AgTaCl₇ in P1̄ by r²SCAN+rVV10 -> density 3.77 g/cm³, energy above competing phases 15 meV/atom, cohesive energy 3.58 eV/atom